DFT results

Calculations on a (10-10)-oriented Ga2Co2Ge surface (#164) (13.7 Å film) with WC yield an electronic density of states near the Fermi level (within about 0.2 eV) of 0.764 states/eV per atom.
With DFT-r2SCAN, we obtain for a (100)-oriented IST surface (#71) (8.6 Å film) an electronic density of states near the Fermi level (within about 0.2 eV) of 0.257 states/eV per atom.
Calculations on a freestanding sheet of SbAsO3 (#14) (2 layers) with HISS yield a calculated E_gap of 5.38 eV.
Calculations on a Ge-on-Sb substitution (Ge_Sb) in Hf2CSb (#166) (1 in 7) with DFT-r2SCAN yield a substitution energy of 0.00 eV.
With DFT-r2SCAN, we obtain for a (010)-oriented La6SbBi5 surface (#12) (6.9 Å film) a surface formation energy of 0.99 J m-2.
Calculations on TiHf3As4 (#156) with DFT-r2SCAN yield an electronic density of states near the Fermi level (within about 0.2 eV) of 0.328 states/eV per atom, a modulus of rigidity (Hill average) of 75.07 GPa, an aggregate Young's modulus Y (VRH) of 189.1 GPa, a stiffness matrix element C11 of 195.2 GPa, a stiffness matrix element C12 of 87.05 GPa and a stiffness matrix element C13 of 99.11 GPa.
Calculations on neutral vanadium on the Ta site in MnVTa (#74) (36-atom cell) with DFT-r2SCAN (remark: doubtful) yield an average outward displacement of the defect's nearest neighbors of -0.017 Å and a largest atomic shift in the host crystal of 0.034 Å.
With DFT-PBEsol, we obtain for CoIn8 (P-62m) a bulk modulus of 55 GPa.
With DFT-r2SCAN, we obtain for Co substituting for Cu in CaCuSn (P4/nmm) (1 in 8) a substitution energy of 0.35 eV.
With mBJ, we obtain for GaNaTe2 (#122) a calculated largest energy gap near the Fermi level of 2.478 eV and a calculated energy separation between the highest filled and lowest empty states of 2.478 eV.
Calculations on Sr3In4Al2 (C2/m) with MACE-MPA-0 (machine-learned potential) yield a heat of formation of -0.37 eV/atom.
With PET-OMat-S (machine-learned potential), we obtain for the neutral Br vacancy (V_Br) (site 3 of 3) in MnTlLi2Br6 (#2) (30-atom cell, from the pure elements) a formation energy E_f of 0.77 eV.
With MS1, we obtain for a (010)-oriented ScAsTe surface (#62) (7.8 Å film) (remark: doubtful: it includes the strain energy of another functional's geometry) a surface formation energy of 0.88 J m-2.
Calculations on Bi substituting for Sn in AgCuZnSnTe4 (I-4) (1 in 4) with DFT-r2SCAN yield a cell parameter a of 6.305 Å, a lattice parameter c of 12.36 Å, a mean dopant-site bond length (CN = 4) of 2.985 Å and a change in cell volume per atom of 0.738 %.
Calculations on an Ag-on-Tl substitution (Ag_Tl) in Tl2Li5 (#166) (1 in 8) with DFT (LDA) (remark: doubtful: it includes the strain energy of another functional's geometry) yield a substitution energy of 0.57 eV.
Calculations on an O-on-Cl substitution (O_Cl) in SnCs2Cl4Br2 (#139) (1 in 16) with MACE-MPA-0 (machine-learned potential) (remark: doubtful) yield a substitution energy of 1.43 eV.